Q: What does DFT-HSE06 give for cubic cadmium(II) telluride (shear strain of +1.5% between the [001] and [110] directions)?
A: The lowest zone-centre optic mode frequency (negative when imaginary) is 135.7 cm-1.

Task: estimate the DFT-PBEsol result for Na2CdZn3AlGaTe8 [P1] (remark: without LO-TO splitting).
Answer: highest-frequency Γ mode without LO–TO splitting 312 cm-1